Task: estimate the r2SCAN with HSE06 band edges + a polaron self-interaction correction result for an Ag(B) center in c-BN (remark: less sure for a partly filled d or f shell; the host's gap may be too narrow).
Answer: charge-state transition level (-1/-2) referenced to the VBM 4.05 eV and charge-state transition level (-1/-2) under the CBM 1.74 eV

Task: estimate the HSE06 hybrid DFT result for Bi on Ge's site in rutile GeO2 in P42/mnm (remark: spin-orbit coupling matters here, and is left out; a charge may not be stable; the host's gap may be too narrow; this method missed its lab check).
Answer: charge-state transition level (+1/0) referenced to the VBM 2.80 eV, donor ionization energy (+1/0) 0.97 eV, acceptor ionization energy (0/-1) 2.96 eV and charge-state transition level (0/-1) under the CBM 0.82 eV

Q: What does DD-r2SCAN give for a Ta(Ga) center in ZB GaAs (net spin moment: 0 μB for charge +2, 1 μB for charge +1)?
A: The charge-state transition level (+2/+1) referenced to the VBM is 0.16 eV and the charge-state transition level (+2/+1) under the CBM is 1.19 eV.

Task: estimate the DD-r2SCAN result for a defect pair of a Sc atom occupying a Si lattice site and a vanadium atom occupying a Si lattice site in 4H-SiC (on two quasi-cubic Si lattice sites, total spin moment 1 μB in the -1 charge state and 2 μB in the -2 charge state) (remark: the pair isn't bound at some charges).
Answer: charge-state transition level (-1/-2) referenced to the VBM 2.78 eV and charge-state transition level (-1/-2) under the CBM 0.72 eV